According to r2SCAN+SOC, a neutral Sr-on-Ca antisite defect in tetragonal Sr₂CaAu₂ (P4/mbm, tetragonal) (40-atom simulation cell) has a N(E) within ~0.4 eV of EF of 0.577 states/eV per atom.

According to DD-RSH-CAM, substitutional Na on the K site (site 2 of 2) in rhombohedral K₂SrSnCl₆ (R3, rhombohedral) (1 out of 6) has a theoretical maximum bandgap in the neighbourhood of the Fermi energy of 6.069 eV and a theoretical energy separation between the highest filled and lowest empty states of 6.069 eV.